Calculated properties

interstitial C impurity in the subsurface of Rh(211) (stepped), areal carbon concentration 1.4 nm⁻², lowest-energy configuration with the atom 2.15–4.3 Å below the surface by r²SCAN+rVV10 on rescaled rev-vdW-DF2 geometries (remark: the same calculation in rev-vdW-DF2 missed its lab check on pure metals; the slab may have a lower magnetic state) -> absorption energy (C taken from gaseous CH4 minus 2 H2, negative if exothermic) 2.24 eV, energy relative to C on the surface 1.23 eV